When a free-standing (010) slab of monoclinic (P21/c) ZrO2 with 6 cation layers (surface loading of 1 H2O for every 27 Å² of each face) is calculated with r2SCAN+rVV10 (remark: the same calculation in HSE06 missed its lab check; sensitive to the arrangement of H; the k-mesh can miss a band edge), the depth of the bulk valence band maximum below the higher of the two surface vacuum levels is 7.10 eV and the ionisation potential from the bulk valence band maximum at the lower-vacuum-level face is 6.84 eV.
When a free-standing (110) film of 8 cation layers cut from tetragonal (P42/nmc) HfO2 (indexed on a 3.6 × 3.6 × 5.2 Å cell, bare) is calculated with HSE06 on r2SCAN+rVV10 geometries (remark: this method missed its lab check; it may have no barrier to the lower form; only metastable; the k-mesh can miss a band edge), the ionisation energy I from bulk Ev (mean of top and bottom faces) is 8.95 eV.
We ran one-shot HSE06 on r2SCAN+rVV10 orbitals and geometries on a free-standing (111) film of 5 cation layers cut from monoclinic (P21/c) Hf0.5Zr0.5O2 (Hf and Zr in alternate planes, with 1 HF taken up on each face per 49 Å² cell) (remark: this method missed its lab check; sensitive to the arrangement of H; the k-mesh can miss a band edge) and found that its ionisation energy I from bulk Ev (mean of top and bottom faces) is 8.42 eV.
When a free-standing (-201) film of 6 cation layers cut from β (C2/m) Ga2O3 (indexed on a 12.2 × 3.0 × 5.8 Å cell, 2×1 cell, with 4 H2O taken up on each face per 45 Å² cell) is calculated with r2SCAN+rVV10 (remark: not checked against measurements; some molecules are loosely bound and turn easily; sensitive to the arrangement of H; the k-mesh can miss a band edge), the mean IE of the two faces is 7.13 eV, the electron affinity averaged over both surfaces is 3.81 eV and the calculated band-gap energy (counting any surface states) is 3.32 eV.
We ran one-shot HSE06 on r2SCAN+rVV10 orbitals and geometries on a free-standing (-111) slab of monoclinic (P21/c) HfO2 with 6 cation layers (bare, doped with 1 La for Hf and 1 interstitial H per 44 Å² cell, dopants in the second cation layer) (remark: not checked against measurements; the k-mesh can miss a band edge) and found that its depth of the valence band maximum below the vacuum level of the face near the dopants is 7.81 eV, its ionization potential on the side away from the dopants is 7.15 eV, its EA (surface nearest the dopants) is 2.82 eV, its χ (surface far from the dopants) is 2.16 eV and its calculated band-gap energy (counting any surface states) is 4.99 eV.
When an unsupported AlN(100) film (NaCl structure, Fm-3m, 4 cation layers) (zero adsorbate coverage) is calculated with HSE06 on r2SCAN+rVV10 geometries (remark: not checked against measurements; the k-mesh can miss a band edge), the mean IE of the two faces is 5.44 eV, the electron affinity averaged over both surfaces is 1.08 eV and the calculated band-gap energy (counting any surface states) is 4.36 eV.